Computed values

a-InGaZnO₄ (cooling rate 270 K/ps), Ga atom (bonded to 4 O; 3.35 Å from the defect) at interstitial H (charge -1; as a hydroxyl; nearest metals Ga at 2.6 Å, Zn at 2.6 Å, Ga at 2.7 Å, Zn at 2.7 Å and In at 3.0 Å) by r2SCAN (remark: not checked against measurements; a learned potential made the glass; it may ionize in a larger cell; metals trap two of the electrons, and in HSE06 such forms are almost never as stable as charge +1; includes a lasting rearrangement of the glass; without the cell's charged background, about 0.2 eV higher per unit of positive charge; with the core hole its sign may differ) -> initial-state Ga 1s binding energy relative to the average for gallium in the defect-free film -0.04 eV, initial-state ΔBE(Ga 1s) vs. the same atom without the defect -0.25 eV